First-principles data

* Mg14AlSb in P-6m2, no. 187: r²SCAN colour parameter L* 94, a* value 0.00, b* (CIELAB color) 0.00, CIELAB chroma C* 0.00
* Y2ZrAg in P4/mmm, no. 123: r²SCAN colour parameter L* 80, a* value 2, b* (CIELAB color) 4, CIELAB chroma C* 4
* Zr6AlC4 in Cmcm, no. 63: r²SCAN colour parameter L* 73, a* value -3, b* (CIELAB color) 0.00, CIELAB chroma C* 3
* La2Au3InGa4 in P-4m2: r²SCAN colour parameter L* 78, a* value 2, b* (CIELAB color) 2, CIELAB chroma C* 3
* Zr3Pt12Ga in P4/mmm, no. 123: r²SCAN colour parameter L* 80, a* value 3, b* (CIELAB color) -2, CIELAB chroma C* 4
* ScZn2Al in Amm2, no. 38: r²SCAN colour parameter L* 81, a* value -3, b* (CIELAB color) 3, CIELAB chroma C* 5
* YScRuIn in P4mm: r²SCAN colour parameter L* 76, a* value 4, b* (CIELAB color) 1, CIELAB chroma C* 4
* ScRu2Al10 in Cmcm, no. 63: r²SCAN colour parameter L* 80, a* value 0.00, b* (CIELAB color) 2, CIELAB chroma C* 2
* Ni2PdSi4 in R-3m, no. 166: r²SCAN colour parameter L* 74, a* value 3, b* (CIELAB color) 2, CIELAB chroma C* 3
* Zr2Ni2In in P4/mbm, no. 127: r²SCAN colour parameter L* 78, a* value -1, b* (CIELAB color) 1, CIELAB chroma C* 2
* ordered Mg0.5Zn2.5Pt in Immm, no. 71: r²SCAN colour parameter L* 84, a* value 0.00, b* (CIELAB color) 8, CIELAB chroma C* 8
* Sc3RuGa2 in P4/mmm, no. 123: r²SCAN colour parameter L* 80, a* value -1, b* (CIELAB color) 3, CIELAB chroma C* 4